Computed values

La2CoRhSi6 (Amm2)
functional: PBEsol+DMFT
maximum dynamically screened moment of a d shell in the paramagnetic state: 0.086 μB
largest instantaneous d-shell magnetic moment: 1.333 μB
m*/m_band: 1.063

Mg1 Rh1 Ti1 Tl1 (No. 216)
functional: HSE06
calculated energy gap: 0.76 eV

Be2 Hg2 S5 Zn1 (No. 119), -3.6% uniaxial strain along [110]
functional: LDA
strain energy per atom: 4.411 meV/atom
uniaxial normal stress (compression negative): -1.974 GPa

Al1 La1 O8 Ta2 (No. 65)
functional: MACE-MPA-0 (machine-learned potential)
remark: without LO-TO splitting
ω_max(Γ): 773 cm^-1

B6 Nb1 V2 (No. 191)
functional: LDA
average DOS within approximately ±0.2 eV of the Fermi level: 0.431 states/eV per atom

SrGeF6 (Fm-3m)
functional: PBEsol
average volume per atom: 18.6 Å3/atom

Ba2 F5 Fr1 (No. 139), on the lattice of FrPb2F5
functional: r²SCAN
mean distance to the closest neighbouring atom: 2.544 Å
⟨d⟩ from the Ba site to its 5 NNs: 2.464 Å

Ge2N2O (Cmc21)
functional: r²SCAN+D3(BJ)
formation enthalpy: -0.69 eV atom⁻¹